Task: estimate the hybrid DFT (HSE06) result for KH2N (space group Cm).
Answer: mean distance from the K site to its 14 nearest neighbours 2.962 Å